- ordered Cd0.4Hg0.6Se0.2Te0.8 (100) (No. 44), 6.8 Å thick film: LAK EA 3.93 eV
- Al1 N8 Sc6 Ti1 (No. 225): MACE-MPA-0 (machine-learned potential) volume 10.9 Å³ per atom
- Pt1 S8 Sn2 Zr1, 2D sheet: DFT-PBEsol alloy formation energy referenced to the corresponding SnPtS4 and SnZrS4 sheets 30.21 meV per atom
- Al1 Cu1 Ru1 (110) (No. 216), 9.9 Å thick film: DFT (r2SCAN) avg. NN distance rNN 2.444 Å, distance between the top and bottom atomic planes of the slab 8.325 Å, shortest interatomic distance 2.403 Å
- C5 Hf1 Nb2 Ta2 (010) (No. 44), 9.0 Å thick film: DFT-PBEsol WF 3.56 eV
- Ge1 Sc1 Si1 V1 (No. 26): DFT-PBEsol volume 15.6 Å³ per atom
- Tl3TaS2Se2 (Fmm2): HSE06@PBE computed band gap 2.60 eV
- Al3 As1 P2 (No. 156), Te(P) (site 1 of 2), 1 of 18 replaced: SCAN (remark: doubtful) net spin magnetic moment per cell 0.249 μB, highest spin magnetic moment among all atomic sites 0.005 μB
- C2 Ta1 Zr1 (No. 123), neutral Zr(Ta), 32-atom simulation cell, with respect to the elemental phases: PW91 (remark: doubtful: it includes the strain energy of another functional's geometry) E_f -0.71 eV
- ordered Si0.5Sn0.25Ge0.25 (110) (No. 123), 8.2 Å thick film: DFT-PBE surface energy 0.39 J m-2
- ordered Hg0.5Cd0.5Se0.5Te0.125S0.375 (No. 44): DFT-PBE formation energy referenced to the Pmm2 phases of HgCdSeTe and HgCdSeS 9.164 meV per atom
- Hf1 Se6 Zr2, S(Se) in a sheet, 1 of 24 replaced: DFT-PBEsol cell length a 6.451 Å, z_max − z_min of the atomic positions 3.178 Å, avg. dopant–NN distance (3 neighbors) 2.535 Å, change in the in-plane area per atom -0.262 %
- Al1 Co1 Cu1, (100)-oriented slab, film thickness ~7 Å: DFT-PBEsol (remark: doubtful) computed band gap 0.00 eV
- Al9 Nb3 Ti4 (No. 123), vanadium-on-titanium substitution (site 3 of 3), 1 of 8 replaced: DFT (r2SCAN) substitutional energy 0.67 eV
- Bi1 Sb1 Te3, neutral Te(Sb) in a sheet, 20 atoms/cell: PBE+D3(BJ) computed largest eigenvalue gap in the neighborhood of the Fermi level 0.475 eV, computed ε(lowest unoccupied) − ε(highest occupied) 0.000 eV
- ordered NaCl0.5Br0.5 (11-20) (No. 166), 15.9 Å thick film: DFT (r2SCAN) E_vac − E_VBM 6.34 eV
- ZnCr2O4 (I41/amd), neutral O vacancy, 28-atom cell, from the pure elements: DFT-PBE E_f 4.50 eV
- Au1 Ni2 Ti1 Zn2 (110) (No. 99), 6.3 Å thick film: DFT-PBE density of electronic states g(E) within roughly 0.2 eV on either side of the Fermi level 0.665 states/eV per atom
- Ge1 Mg1 O5 Ti1 (No. 38), Cu(Mg) (site 2 of 2), 1 of 6 replaced: DFT-PBEsol cell length a 9.847 Å, lattice parameter b 3.694 Å, c lattice constant 9.729 Å, avg. dopant–NN distance (6 neighbors) 2.138 Å, change in average atomic volume 0.072 %
- sinoite (Si2N2O), (010)-oriented surface, 8.2 Å thick film: RPBE E_vac − E_VBM 6.38 eV
- Ni1 Pd1 (10-10) (No. 166), 6.1 Å thick film: DFT (LDA) density of electronic states g(E) within roughly 0.2 eV on either side of the Fermi level 1.655 states/eV per atom, spin polarization P close to the Fermi level -71.67 %, highest spin magnetic moment among all atomic sites 0.882 μB
- Hf1 S2 Se2 W1 (No. 156), neutral S(Se) (next to 3 W), 24-atom simulation cell, with respect to the elemental phases: rev-vdW-DF2 E_f -0.45 eV
- Ga1 N2 O1 P1 (No. 8): DFT-PBEsol cell length a 5.346 Å, lattice parameter b 8.798 Å, c lattice constant 5.040 Å, crystallographic density Dx 4.056 g/cm3, avg. NN distance rNN 1.656 Å, lattice angle β of the conventional cell 91.31 °
- ordered AlSe0.5S0.5 (No. 186), 2D sheet, 3-layer-thick film: r²SCAN+D4 E_vac − E_VBM 5.96 eV